When a neutral Bi vacancy in GeBi2Te4 (R-3m) (28-atom cell, from the pure elements) is calculated with LDA (remark: doubtful: it includes the strain energy of another functional's geometry), the formation energy is 2.51 eV.

We ran HSE06@PBE on an ultrathin sheet of orthorhombic tin(II) oxide (Pmn2$_1$, no. 31) (3-layer-thick film) and found that its electron affinity is 3.05 eV. In the lab, SnO (P4/nmm) shows an electron affinity of 3.8 eV (printed film about 4 nm thick, UPS).

When a nickel substitutional on lithium (NiLi) in monoclinic Li$_2$CoTiO$_4$ (C2/m, no. 12) (with 8.33% nickel) is calculated with PBE, the net spin moment of the cell is 19 μB and the largest spin moment on one atom is 2.433 μB.

When the (110) surface of Pt (Fm-3m) (15.2 Å film) is calculated with r²SCAN+rVV10, the work function is 5.42 eV. Measurements on it find a work function of 5.5 eV (single crystal, (110) face).

We ran PBE on Sn substituting for Sb (site 3 of 4) in a sheet of Sb4S3SeTe2 (1 in 16) and found that its calculated widest gap near the Fermi level is 0.399 eV and its calculated gap between filled and empty levels is 0.034 eV.

When the (110) surface of rock-salt CsCl (Fm-3m) (7.3 Å film) is calculated with r²SCAN+rVV10, the ionization energy is 5.63 eV. In experiments on CsCl (Pm-3m), the ionisation energy is 7.71 eV (photoelectric threshold).

When a neutral lithium interstitial ($\mathrm{Li_{i}}$) in corundum-type gallium sesquioxide (supercell of 40 atoms) is calculated with r2SCAN, the largest shift of a host atom is 0.273 Å.

We ran PBEsol on a (001) slab of rock-salt scandium monophosphide (film 5.3 angstroms in thickness) (remark: doubtful) and found that its work function is 4.07 eV.

We ran SCAN on orthorhombic LaCu$_2$Pt$_3$ (Cmmm, no. 65) (remark: doubtful: it includes the strain energy of another functional's geometry) and found that its formation energy is -0.74 eV/atom.

When Ge4Te3S (R3m) is calculated with MACE-MPA-0 (machine-learned potential), the shear modulus (Hill average) is 15.61 GPa, the Young's modulus (Hill average) is 40.40 GPa, the elastic constant C11 is 67.02 GPa, the elastic constant C12 is 20.74 GPa, the elastic constant C13 is 25.84 GPa and the elastic constant C33 is 32.85 GPa.

We ran PBE on a (0001) slab of D019 yttrium trialuminide (film 6.8 angstroms in thickness) (remark: doubtful: it includes the strain energy of another functional's geometry) and found that its surface energy is 1.23 J/m2.

When a (11$\bar{2}$0) slab of NiAs-type titanium monoarsenide (P6$_3$/mmc, no. 194) (film 3.6 angstroms in thickness) is calculated with PBE, the work function is 4.75 eV.

When tetragonal LaIrGe$_3$ (I4mm, no. 107) is calculated with rev-vdW-DF2 (remark: doubtful: it includes the strain energy of another functional's geometry), the formation energy is -0.65 eV/atom.

We ran PBEsol on the (100) surface of α-PbO2-type GeO2 (Pbcn) (4.3 Å film) and found that its electron affinity is 6.14 eV.

When SeS (C2) is calculated with MACE-MPA-0+D3(BJ) (machine-learned potential) (remark: doubtful: it relaxed to a cell whose proportions differ from the given one's by over 8%), the volume is 27.3 Å³/atom.

When a (0001) film of Pt2Ga3 (about 10 Å thick, with Ge for the outermost Ga) is calculated with r2SCAN, the work function is 4.64 eV.